Relaxed structures from a DFT study of these cases:
- a C dangling bond (backed by three Si) with added Cl near the interface of Al2O3 on 4H-SiC(0001)
- a C dangling bond (backed by three Si) near the interface of Al2O3 on 4H-SiC(0001)

They can include metastable forms and reference structures, such as a clean host or a free molecule. Learned potentials proposed many of the starting structures, and made any amorphous part.

A periodic cell (Al50C75ClH3O81Si75), relaxed in r2SCAN:
285
Lattice="11.0974 0 0 -0.4268 11.0892 0 0.2194 0.2714 24.2736" pbc="T T T"
C 8.106 0.755 0.091
C 10.28 3.04 0.194
C 7.239 3.697 0.16
C 4.138 4.422 0.192
C 6.412 6.605 0.221
C 0.372 8.154 0.199
C 5.528 9.583 0.188
C 2.501 10.421 0.247
C 11.068 0.034 0.334
C 3.371 7.476 0.276
C 8.599 8.858 0.279
C 5.091 1.481 0.382
C 2.132 2.28 0.403
C 1.26 5.18 0.427
C 9.393 5.932 0.42
Si 6.44 0.205 0.809
Si 8.542 2.482 0.764
Si 5.521 3.275 0.819
Si 4.662 6.159 0.783
Si 6.823 8.348 0.81
Si 0.379 1.788 0.91
Si 7.663 5.401 0.89
Si 1.649 6.979 0.87
Si 3.853 9.171 0.892
Si 0.8 9.842 0.894
Si 8.919 10.629 0.873
Si 3.381 1.006 0.993
Si 10.639 4.693 1.033
Si 9.848 7.653 0.989
Si 2.563 3.993 1.111
C 6.406 0.266 2.725
C 8.542 2.488 2.709
C 5.536 3.24 2.736
C 4.675 6.191 2.721
C 6.842 8.398 2.728
C 3.406 1.013 2.835
C 0.424 1.767 2.8
C 7.672 5.43 2.783
C 1.696 6.931 2.781
C 9.823 7.666 2.846
C 3.828 9.171 2.774
C 0.85 9.883 2.787
C 8.95 10.63 2.769
C 2.558 3.975 2.917
C 10.666 4.705 2.873
Si 1.688 0.517 3.435
Si 9.802 1.267 3.404
Si 6.835 2.001 3.359
Si 8.941 4.201 3.43
Si 5.96 4.965 3.397
Si 2.992 5.729 3.442
Si 8.102 7.165 3.414
Si 5.124 7.915 3.372
Si 2.129 8.657 3.422
Si 10.235 9.402 3.428
Si 7.252 10.124 3.392
Si 4.283 10.871 3.421
Si 3.861 2.742 3.459
Si 0.84 3.472 3.491
Si 0.005 6.443 3.467
C 1.709 0.528 5.319
C 9.815 1.276 5.304
C 6.833 2.007 5.274
C 3.858 2.745 5.335
C 8.959 4.22 5.32
C 5.971 4.969 5.296
C 2.998 5.717 5.328
C 0.011 6.445 5.343
C 8.108 7.182 5.309
C 5.127 7.922 5.284
C 2.142 8.66 5.315
C 10.247 9.411 5.314
C 7.257 10.135 5.291
C 4.279 10.879 5.308
C 0.858 3.483 5.357
Si 6.412 0.282 5.927
Si 3.423 1.019 5.944
Si 8.53 2.5 5.939
Si 5.568 3.246 5.938
Si 7.681 5.46 5.939
Si 4.706 6.205 5.946
Si 9.818 7.683 5.941
Si 6.83 8.416 5.936
Si 3.854 9.153 5.939
Si 0.861 9.89 5.944
Si 8.963 10.639 5.932
Si 0.429 1.756 5.953
Si 2.575 3.985 5.957
Si 10.671 4.72 5.961
Si 1.719 6.94 5.962
C 6.412 0.287 7.813
C 3.429 1.028 7.823
C 0.444 1.762 7.831
C 8.533 2.509 7.829
C 5.575 3.257 7.822
C 2.582 3.988 7.84
C 10.681 4.726 7.838
C 7.697 5.473 7.823
C 4.714 6.21 7.836
C 1.728 6.937 7.843
C 9.828 7.693 7.817
C 6.836 8.425 7.827
C 3.858 9.162 7.832
C 0.874 9.889 7.824
C 8.972 10.647 7.814
Si 5.143 1.531 8.445
Si 10.25 2.993 8.448
Si 10.691 11.119 8.448
Si 8.111 0.778 8.457
Si 2.157 2.263 8.464
Si 7.271 3.766 8.484
Si 4.294 4.482 8.471
Si 1.297 5.213 8.478
Si 9.403 5.975 8.462
Si 6.425 6.699 8.482
Si 3.435 7.441 8.48
Si 0.442 8.164 8.463
Si 8.546 8.924 8.458
Si 5.563 9.657 8.483
Si 2.578 10.396 8.466
C 5.148 1.547 10.311
C 10.248 2.989 10.323
C 9.427 5.997 10.331
C 8.555 8.939 10.334
C 10.709 11.111 10.328
C 8.105 0.781 10.353
C 2.17 2.272 10.37
C 7.281 3.792 10.403
C 4.297 4.482 10.369
C 1.302 5.202 10.38
C 6.438 6.704 10.371
C 3.435 7.446 10.379
C 0.462 8.156 10.351
C 5.562 9.664 10.398
C 2.585 10.411 10.363
Si 0.446 1.759 10.91
Si 8.537 2.509 10.907
Si 8.987 10.657 10.941
Si 6.391 0.312 10.997
Si 3.461 1.05 10.962
Si 5.576 3.255 10.994
Si 2.592 3.995 10.979
Si 10.665 4.727 10.96
Si 4.734 6.214 10.976
Si 1.73 6.916 10.988
Si 9.843 7.719 10.97
Si 6.856 8.43 11.016
Si 3.855 9.172 11
Si 0.889 9.873 10.959
Si 7.759 5.539 11.062
H 0.455 1.725 12.388
O 10.557 4.672 12.545
H 4.7 6.188 12.47
O 6.212 0.437 12.636
O 3.592 1.114 12.624
O 8.454 2.468 12.563
O 1.83 6.878 12.649
O 9.775 7.902 12.62
O 6.924 8.324 12.613
O 0.892 9.668 12.606
O 9.129 10.76 12.571
O 5.544 3.146 12.656
O 2.706 4.007 12.653
O 7.995 5.716 12.692
O 3.737 9.29 12.654
Al 8.154 7.497 13.554
Al 4.295 10.934 13.572
Al 6.891 2.308 13.692
Al 3.768 2.757 13.709
Al 9.309 4.147 13.672
Al 2.086 8.533 13.677
Al 10.29 9.464 13.714
Al 9.638 1.076 13.772
Al 2.569 5.457 13.921
O 10.315 2.686 14.198
O 10.62 11.189 14.405
O 8.021 1.033 14.575
O 7.697 3.756 14.573
O 8.802 8.944 14.611
O 2.796 10.272 14.644
O 5.01 1.775 14.679
O 2.152 1.898 14.697
O 2.957 7.136 14.697
O 3.84 4.333 14.771
O 0.565 8.763 14.819
O 1.213 4.676 14.935
Al 1.227 11.231 14.9
Al 0.743 2.921 15.019
O 9.663 5.353 15.051
O 5.317 10.369 15.093
O 7.566 6.925 15.202
Al 7.757 5.212 15.619
Al 6.759 11.216 15.773
Al 0.074 5.642 15.891
Al 3.98 9.648 16.058
Al 8.221 8.405 16.194
Al 4.88 1.515 16.429
Al 4.39 4.43 16.442
Al 2.959 7.228 16.451
O 0.092 2.42 16.627
O 6.168 4.528 16.582
O 0.827 10.882 16.648
O 1.093 6.898 16.662
Al 0.513 8.663 16.652
O 6.6 1.567 16.823
O 4.643 8.016 16.792
O 2.439 8.948 16.86
O 7.444 10.01 16.87
O 9.796 8.447 17.099
O 3.743 11.124 17.07
O 3.276 5.626 17.221
O 4.168 2.859 17.319
O 8.537 4.831 17.266
Al 7.194 3.264 17.467
O 0.073 4.902 17.566
Al 0.494 1.081 17.741
Al 10.175 3.463 17.722
O 7.377 7.429 17.716
Al 2.167 10.613 17.842
O 8.717 2.527 18.108
Al 1.733 5.343 18.203
Al 5.693 7.73 18.183
Al 8.661 6.337 18.309
O 2.144 1.228 18.477
O 0.641 9.038 18.567
Al 7.212 10.164 18.631
O 9.923 11.119 18.557
Al 3.484 2.381 18.943
O 2.22 3.794 18.918
Al 9.977 8.999 18.918
O 5.624 9.417 18.926
O 10.889 2.471 19.143
O 6.365 3.479 19.16
Al 9.389 1.328 19.344
O 7.65 0.663 19.401
O 9.852 7.139 19.358
O 2.752 10.072 19.39
O 4.988 1.151 19.532
O 5.422 6.402 19.475
O 1.62 6.54 19.55
O 8.293 9.232 19.595
Al 1.851 8.438 19.744
Al 4.402 10.445 19.732
O 8.203 5.416 19.75
Al 6.532 5.071 19.923
Al 6.528 1.9 19.961
Al 1.297 2.774 20.111
O 3.452 8.115 20.488
O 3.184 2.535 20.772
Al 9.437 6.213 20.887
O 1.24 1.156 21.038
Al 4.454 6.865 20.975
O 10.225 9.526 21.05
O 9.592 1.028 21.159
O 0.74 4.144 21.157
Al 1.448 5.845 21.193
Al 8.494 9.096 21.403
O 7.419 2.354 21.516
O 3.315 5.552 21.49
O 1.388 8.874 21.473
O 4.483 10.217 21.486
Al 10.62 11.21 21.537
O 6.486 5.107 21.738
O 8.279 7.309 21.685
O 11.009 6.7 21.773
O 5.732 7.817 21.841
O 7.237 10.297 21.927
Al 2.7 1.339 22.037
O 9.289 4.631 22.002
Al 3.008 9.256 22.01
Al 8.247 0.885 22.328
Al 7.682 3.911 22.44
Al -0.032 8.444 22.491
Al 5.732 9.531 22.5
Al 6.872 6.717 22.56
Al 10.89 4.143 22.68
Cl 5.146 1.747 22.827
Al 3.238 4.371 22.803
O 2.554 10.841 22.997
O 3.519 7.999 23.12
O 9.28 9.062 23.148
O 0.245 0.309 23.194
O 2.488 2.706 23.191
O 1.472 5.104 23.228
H 9.665 6.245 23.606

A periodic cell (Al50C75ClH3O81Si75, charge -2), relaxed in r2SCAN:
285
Lattice="11.0974 0 0 -0.4268 11.0892 0 0.2194 0.2714 24.2736" pbc="T T T"
C 8.14 0.754 0.122
C 10.301 3.038 0.217
C 7.266 3.705 0.191
C 4.173 4.438 0.227
C 6.44 6.624 0.245
C 0.392 8.16 0.197
C 5.552 9.588 0.207
C 0.014 0.051 0.343
C 5.135 1.47 0.326
C 3.396 7.484 0.28
C 8.63 8.886 0.285
C 2.532 10.434 0.254
C 2.169 2.278 0.398
C 1.267 5.184 0.399
C 9.409 5.94 0.432
Si 6.394 0.275 0.768
Si 8.558 2.485 0.77
Si 5.527 3.176 0.777
Si 4.687 6.155 0.788
Si 6.843 8.371 0.814
Si 3.514 1.039 0.929
Si 0.423 1.801 0.921
Si 7.676 5.397 0.9
Si 1.67 6.976 0.851
Si 3.878 9.185 0.89
Si 0.839 9.855 0.885
Si 8.948 10.652 0.874
Si 10.66 4.698 1.034
Si 9.869 7.662 0.984
Si 2.586 4.002 1.074
C 6.443 0.258 2.742
C 8.561 2.491 2.725
C 5.56 3.252 2.749
C 4.699 6.202 2.732
C 6.871 8.406 2.738
C 3.422 1.017 2.824
C 0.448 1.774 2.812
C 7.692 5.437 2.797
C 1.716 6.933 2.775
C 9.843 7.672 2.847
C 3.851 9.176 2.78
C 0.875 9.886 2.786
C 8.985 10.637 2.776
C 2.575 3.98 2.901
C 10.684 4.709 2.88
Si 1.727 0.526 3.42
Si 9.824 1.274 3.404
Si 6.843 1.999 3.352
Si 3.885 2.74 3.436
Si 8.957 4.202 3.429
Si 5.976 4.959 3.392
Si 3.014 5.727 3.428
Si 8.121 7.169 3.412
Si 5.147 7.923 3.368
Si 2.154 8.661 3.411
Si 10.262 9.409 3.421
Si 7.275 10.136 3.39
Si 4.309 10.89 3.404
Si 0.867 3.478 3.483
Si 0.026 6.446 3.458
C 1.724 0.528 5.32
C 9.832 1.277 5.311
C 6.849 2.008 5.284
C 3.871 2.748 5.332
C 8.975 4.221 5.327
C 5.988 4.974 5.306
C 3.014 5.718 5.327
C 0.028 6.447 5.343
C 8.127 7.183 5.314
C 5.146 7.926 5.288
C 2.159 8.66 5.314
C 10.267 9.411 5.316
C 7.281 10.134 5.301
C 4.295 10.881 5.309
C 0.875 3.485 5.358
Si 6.428 0.282 5.918
Si 3.439 1.021 5.932
Si 0.446 1.756 5.946
Si 8.543 2.5 5.935
Si 5.581 3.246 5.929
Si 2.593 3.985 5.948
Si 7.695 5.461 5.936
Si 4.722 6.207 5.94
Si 9.836 7.685 5.935
Si 6.848 8.418 5.933
Si 3.871 9.158 5.93
Si 0.879 9.893 5.936
Si 8.981 10.639 5.928
Si 10.687 4.72 5.955
Si 1.736 6.941 5.954
C 6.423 0.284 7.814
C 3.44 1.027 7.822
C 0.455 1.761 7.832
C 8.544 2.507 7.833
C 5.584 3.256 7.825
C 2.593 3.988 7.84
C 10.693 4.724 7.839
C 7.708 5.47 7.827
C 4.724 6.208 7.839
C 1.739 6.935 7.843
C 9.84 7.691 7.817
C 6.847 8.422 7.83
C 3.869 9.16 7.832
C 0.885 9.887 7.824
C 8.985 10.645 7.817
Si 5.153 1.528 8.441
Si 10.26 2.991 8.445
Si 10.702 11.117 8.445
Si 8.119 0.775 8.451
Si 2.168 2.261 8.457
Si 7.28 3.763 8.482
Si 4.304 4.479 8.469
Si 1.307 5.211 8.475
Si 9.414 5.972 8.459
Si 6.435 6.696 8.479
Si 3.445 7.439 8.477
Si 0.452 8.162 8.46
Si 8.556 8.92 8.454
Si 5.573 9.654 8.48
Si 2.589 10.395 8.46
C 8.107 0.774 10.349
C 5.152 1.542 10.312
C 10.253 2.984 10.324
C 9.433 5.992 10.331
C 8.559 8.933 10.333
C 10.713 11.107 10.329
C 2.174 2.269 10.367
C 7.286 3.786 10.406
C 4.302 4.477 10.373
C 1.307 5.198 10.381
C 6.443 6.698 10.37
C 3.44 7.442 10.38
C 0.466 8.152 10.352
C 5.568 9.658 10.399
C 2.59 10.406 10.36
Si 0.452 1.755 10.908
Si 8.54 2.5 10.903
Si 8.988 10.65 10.934
Si 6.392 0.306 10.998
Si 3.463 1.045 10.955
Si 5.579 3.247 10.999
Si 2.596 3.99 10.98
Si 10.669 4.723 10.959
Si 4.74 6.21 10.976
Si 1.735 6.913 10.988
Si 9.845 7.715 10.971
Si 6.86 8.423 11.015
Si 3.86 9.169 11.001
Si 0.892 9.87 10.957
Si 7.764 5.533 11.058
H 0.462 1.722 12.385
O 10.554 4.667 12.543
H 4.707 6.186 12.47
O 6.204 0.429 12.637
O 3.578 1.108 12.617
O 8.45 2.439 12.558
O 1.827 6.874 12.649
O 9.766 7.894 12.621
O 6.923 8.309 12.612
O 0.887 9.667 12.602
O 9.108 10.746 12.565
O 5.546 3.132 12.661
O 2.699 3.996 12.656
O 7.997 5.706 12.689
O 3.74 9.284 12.652
Al 8.142 7.476 13.566
Al 4.28 10.934 13.584
Al 6.893 2.299 13.687
Al 3.736 2.732 13.719
Al 9.306 4.152 13.678
Al 2.07 8.525 13.684
Al 10.261 9.449 13.713
Al 9.612 1.069 13.762
Al 2.555 5.438 13.937
O 10.301 2.677 14.186
O 10.589 11.177 14.39
O 7.999 1.017 14.575
O 7.69 3.75 14.559
O 8.778 8.924 14.619
O 2.766 10.241 14.63
O 4.959 1.726 14.674
O 2.119 1.867 14.695
O 2.939 7.113 14.706
O 3.823 4.307 14.781
O 0.537 8.747 14.802
O 1.197 4.653 14.939
Al 1.194 11.193 14.894
Al 0.718 2.899 15.031
O 9.658 5.34 15.05
O 5.294 10.335 15.091
O 7.55 6.897 15.206
Al 7.741 5.183 15.646
Al 6.726 11.201 15.776
Al 0.061 5.62 15.909
Al 3.956 9.618 16.064
Al 8.192 8.395 16.215
Al 4.828 1.486 16.436
Al 4.363 4.402 16.463
Al 2.925 7.204 16.467
O 11.147 2.395 16.621
O 6.151 4.48 16.584
Al 0.475 8.663 16.646
O 0.748 10.799 16.622
O 1.056 6.897 16.651
O 6.548 1.533 16.804
O 4.616 7.991 16.814
O 2.409 8.921 16.842
O 7.415 10.009 16.88
O 3.675 11.097 17.04
O 9.772 8.445 17.105
O 3.24 5.601 17.23
O 4.116 2.833 17.311
O 8.543 4.835 17.275
Al 7.14 3.201 17.507
O 0.062 4.879 17.57
Al 0.411 1.026 17.715
Al 10.127 3.453 17.72
O 7.355 7.419 17.716
Al 2.102 10.559 17.84
O 8.686 2.476 18.04
Al 5.678 7.736 18.215
Al 1.711 5.309 18.253
Al 8.654 6.341 18.321
O 2.063 1.165 18.392
O 9.828 11.101 18.533
O 0.632 9.037 18.576
Al 7.176 10.214 18.651
Al 3.392 2.297 18.926
O 2.164 3.74 18.894
Al 9.953 9.005 18.945
O 5.595 9.434 18.912
O 10.803 2.463 19.144
O 6.399 3.486 19.175
O 7.55 0.711 19.44
O 4.927 1.162 19.445
Al 9.315 1.32 19.371
O 9.843 7.153 19.36
O 2.746 10.046 19.371
O 5.423 6.413 19.509
O 1.627 6.512 19.596
O 8.247 9.246 19.596
Al 4.38 10.475 19.723
O 8.218 5.423 19.756
Al 1.842 8.425 19.779
Al 6.542 5.078 19.967
Al 6.398 1.951 20.113
Al 1.215 2.728 20.105
O 3.451 8.126 20.522
O 2.95 2.346 20.681
Al 9.447 6.215 20.908
O 1.086 1.06 20.956
Al 4.464 6.887 21.035
O 10.215 9.469 21.013
O 0.707 4.118 21.149
O 9.546 0.916 21.168
Al 1.477 5.794 21.277
Al 8.477 9.121 21.402
O 3.33 5.566 21.54
O 1.393 8.933 21.495
O 4.505 10.271 21.476
O 7.538 2.335 21.567
Al 10.553 11.129 21.584
O 8.338 7.358 21.723
O 6.615 5.24 21.759
O 11.031 6.718 21.763
Cl 5.106 3.019 21.895
O 5.763 7.862 21.852
O 9.301 4.65 22.03
Al 3.028 9.295 22.02
O 7.227 10.302 21.956
Al 2.466 1.28 22.06
Al 8.242 0.882 22.387
Al 7.668 3.921 22.484
Al -0.014 8.42 22.49
Al 5.722 9.568 22.527
Al 6.923 6.789 22.593
Al 10.897 4.13 22.699
Al 3.488 4.256 22.754
O 2.624 10.874 22.993
O 3.551 8.024 23.119
O 9.33 9.174 23.144
O 0.404 0.418 23.19
O 2.517 2.688 23.176
O 1.42 5.099 23.212
H 9.677 6.236 23.617

A periodic cell (Al50C75ClH3O81Si75, charge -1, net moment 1 μB), relaxed in r2SCAN:
285
Lattice="11.0974 0 0 -0.4268 11.0892 0 0.2194 0.2714 24.2736" pbc="T T T"
C 8.149 0.766 0.113
C 10.303 3.051 0.218
C 7.282 3.717 0.189
C 4.2 4.439 0.209
C 6.448 6.627 0.236
C 0.4 8.175 0.203
C 5.557 9.597 0.197
C 0.014 0.055 0.336
C 3.399 7.499 0.289
C 8.634 8.886 0.283
C 2.539 10.453 0.254
C 2.165 2.3 0.389
C 1.267 5.206 0.385
C 9.422 5.954 0.433
C 5.15 1.494 0.516
Si 6.46 0.235 0.798
Si 8.573 2.497 0.781
Si 5.564 3.265 0.831
Si 4.696 6.173 0.785
Si 6.855 8.37 0.812
Si 0.416 1.809 0.915
Si 7.695 5.418 0.903
Si 1.672 6.991 0.863
Si 3.883 9.195 0.899
Si 0.838 9.864 0.887
Si 8.959 10.651 0.877
Si 3.441 1.039 0.977
Si 2.589 4.025 1.048
Si 10.67 4.713 1.042
Si 9.879 7.673 0.991
C 6.443 0.276 2.744
C 8.568 2.503 2.728
C 4.704 6.213 2.728
C 6.873 8.417 2.735
C 3.427 1.035 2.841
C 0.453 1.784 2.807
C 5.57 3.266 2.765
C 7.701 5.45 2.798
C 1.721 6.946 2.781
C 3.857 9.191 2.783
C 0.882 9.9 2.787
C 8.987 10.647 2.776
C 2.581 3.999 2.883
C 10.69 4.722 2.883
C 9.851 7.685 2.852
Si 1.719 0.535 3.435
Si 9.831 1.285 3.41
Si 6.858 2.016 3.37
Si 3.884 2.766 3.447
Si 8.966 4.217 3.438
Si 5.987 4.985 3.406
Si 3.017 5.742 3.431
Si 8.13 7.183 3.419
Si 5.152 7.934 3.374
Si 2.157 8.673 3.42
Si 10.268 9.42 3.428
Si 7.285 10.141 3.398
Si 4.311 10.896 3.42
Si 0.873 3.492 3.482
Si 0.031 6.459 3.467
C 1.73 0.542 5.325
C 9.839 1.291 5.312
C 6.855 2.021 5.288
C 3.876 2.764 5.334
C 8.981 4.235 5.33
C 5.994 4.988 5.309
C 3.019 5.731 5.327
C 0.033 6.46 5.348
C 8.131 7.198 5.317
C 5.15 7.938 5.29
C 2.165 8.675 5.318
C 10.272 9.426 5.319
C 7.283 10.149 5.301
C 4.3 10.896 5.314
C 0.883 3.499 5.356
Si 6.434 0.296 5.93
Si 3.444 1.036 5.943
Si 8.551 2.514 5.945
Si 5.587 3.262 5.939
Si 7.703 5.475 5.945
Si 4.726 6.221 5.948
Si 9.841 7.698 5.943
Si 6.852 8.431 5.94
Si 3.875 9.169 5.939
Si 0.884 9.905 5.946
Si 8.987 10.653 5.936
Si 0.451 1.772 5.954
Si 2.596 4.001 5.957
Si 10.694 4.733 5.962
Si 1.742 6.954 5.962
C 6.429 0.298 7.819
C 3.446 1.042 7.826
C 0.461 1.775 7.835
C 8.55 2.521 7.837
C 5.59 3.27 7.828
C 2.599 4.002 7.844
C 10.699 4.738 7.843
C 7.714 5.485 7.83
C 4.73 6.223 7.842
C 1.745 6.949 7.847
C 9.846 7.705 7.822
C 6.852 8.437 7.834
C 3.875 9.174 7.837
C 0.891 9.901 7.829
C 8.991 10.659 7.821
Si 5.159 1.543 8.448
Si 8.126 0.789 8.46
Si 2.173 2.276 8.465
Si 10.266 3.005 8.453
Si 7.286 3.777 8.489
Si 4.309 4.494 8.476
Si 1.313 5.225 8.482
Si 9.42 5.986 8.466
Si 6.441 6.71 8.485
Si 3.45 7.453 8.484
Si 0.458 8.175 8.467
Si 8.562 8.935 8.461
Si 5.579 9.668 8.488
Si 2.594 10.409 8.469
Si 10.708 11.131 8.452
C 5.158 1.556 10.316
C 10.26 2.998 10.33
C 9.439 6.006 10.336
C 8.566 8.948 10.339
C 10.72 11.121 10.335
C 8.114 0.789 10.356
C 2.181 2.284 10.372
C 7.292 3.8 10.41
C 4.308 4.492 10.377
C 1.312 5.212 10.386
C 6.45 6.713 10.374
C 3.446 7.456 10.385
C 0.473 8.165 10.357
C 5.574 9.673 10.404
C 2.596 10.42 10.367
Si 0.459 1.769 10.915
Si 8.546 2.516 10.911
Si 8.996 10.665 10.943
Si 6.399 0.321 11.004
Si 3.469 1.059 10.963
Si 5.585 3.263 11.004
Si 2.602 4.005 10.986
Si 10.675 4.736 10.968
Si 4.746 6.225 10.982
Si 1.741 6.926 10.993
Si 9.852 7.728 10.977
Si 6.867 8.438 11.021
Si 3.866 9.183 11.008
Si 0.898 9.882 10.966
Si 7.769 5.547 11.064
H 0.47 1.736 12.392
H 4.715 6.2 12.475
O 6.213 0.446 12.643
O 3.586 1.123 12.624
O 8.456 2.462 12.566
O 10.557 4.679 12.552
O 9.775 7.906 12.626
O 6.929 8.325 12.617
O 0.894 9.675 12.611
O 9.121 10.762 12.573
O 5.55 3.148 12.665
O 2.704 4.012 12.661
O 8.001 5.721 12.695
O 1.835 6.885 12.654
O 3.746 9.299 12.66
Al 8.148 7.49 13.568
Al 4.289 10.949 13.586
Al 6.898 2.31 13.692
Al 3.75 2.752 13.722
Al 9.308 4.158 13.683
Al 2.078 8.535 13.689
Al 10.278 9.456 13.722
Al 9.628 1.076 13.777
Al 2.56 5.454 13.939
O 10.31 2.687 14.196
O 10.607 11.184 14.404
O 8.011 1.031 14.582
O 7.69 3.762 14.568
O 8.789 8.937 14.621
O 2.777 10.262 14.639
O 4.975 1.747 14.68
O 2.133 1.891 14.706
O 2.945 7.128 14.712
O 3.83 4.327 14.784
O 0.548 8.742 14.814
Al 1.211 11.221 14.906
Al 0.727 2.918 15.038
O 1.203 4.673 14.951
O 9.658 5.347 15.064
O 5.305 10.357 15.097
O 7.559 6.911 15.212
Al 7.743 5.195 15.647
Al 6.741 11.214 15.782
Al 0.062 5.637 15.915
Al 3.966 9.636 16.064
Al 8.209 8.405 16.213
Al 4.847 1.5 16.437
Al 4.368 4.424 16.463
Al 2.947 7.22 16.471
O 11.159 2.41 16.631
O 6.152 4.5 16.604
O 0.779 10.83 16.638
O 1.078 6.894 16.687
Al 0.496 8.668 16.655
O 6.566 1.551 16.821
O 4.633 8.011 16.81
O 2.421 8.935 16.846
O 7.428 10.017 16.884
O 9.79 8.461 17.104
O 3.7 11.11 17.056
O 3.259 5.624 17.242
O 4.132 2.849 17.309
O 8.526 4.827 17.285
Al 7.147 3.225 17.521
O 0.037 4.906 17.583
Al 0.44 1.049 17.731
Al 10.135 3.459 17.729
O 7.373 7.424 17.72
Al 2.127 10.572 17.85
O 8.687 2.499 18.088
Al 1.7 5.354 18.24
Al 5.695 7.743 18.202
Al 8.662 6.335 18.322
O 2.094 1.181 18.432
O 9.855 11.109 18.541
O 0.643 9.045 18.588
Al 7.192 10.209 18.652
Al 3.408 2.35 18.911
O 2.15 3.767 18.858
Al 9.963 9.012 18.935
O 5.611 9.432 18.922
O 10.831 2.462 19.146
O 6.366 3.487 19.216
Al 9.339 1.325 19.374
O 9.85 7.157 19.35
O 2.773 10.032 19.375
O 7.572 0.7 19.458
O 4.934 1.176 19.469
O 5.432 6.423 19.505
O 1.646 6.516 19.626
O 8.262 9.246 19.599
Al 4.4 10.487 19.713
O 8.223 5.427 19.771
Al 1.836 8.435 19.8
Al 6.55 5.09 19.956
Al 6.432 1.936 20.114
Al 1.235 2.778 20.1
O 3.423 8.107 20.576
O 3.015 2.509 20.694
Al 9.473 6.241 20.9
O 1.186 1.106 20.98
Al 4.465 6.871 21.02
O 10.221 9.479 21.016
O 0.699 4.14 21.149
O 9.614 0.929 21.157
Al 1.498 5.792 21.311
Al 8.493 9.114 21.402
O 7.612 2.368 21.543
O 3.4 5.494 21.544
O 1.393 9.024 21.509
O 4.525 10.266 21.472
Al 10.637 11.139 21.546
O -0.053 6.77 21.742
O 8.31 7.34 21.704
O 6.538 5.149 21.766
O 5.753 7.838 21.861
Al 2.589 1.35 22.024
O 9.316 4.692 22.041
Al 3.04 9.313 22.026
O 7.253 10.311 21.959
Cl 5.143 2.526 22.195
Al 8.312 0.887 22.36
Al 7.729 3.929 22.474
Al -0.006 8.45 22.494
Al 5.747 9.554 22.51
Al 6.908 6.747 22.578
Al 3.659 4.156 22.694
Al 10.906 4.153 22.705
O 2.673 10.934 23.001
O 3.537 8.042 23.136
O 9.324 9.13 23.147
O 0.361 0.367 23.188
O 2.505 2.735 23.175
O 1.34 5.169 23.207
H 9.695 6.257 23.619
